Calculated properties

clean (100) surface of germanium with p(2×2) ordering of buckled dimers, surface Ge atom (bonded to 3 Ge, and to N of the adsorbate; 0.3 Å below the adsorbate-free surface's top heavy atom) beside reacted Ta(NMe2)5 (split into C8H24N4Ta (on Ge) and C2H6N (on Ge)), coverage 0.78 per nm²
functional: r²SCAN on r²SCAN+rVV10 geometries
remark: other products may be lower
ground-state Bader charge of Ge: 0.49 e
Bader charge on core-ionised Ge, counting the hole's positive charge: 0.26 e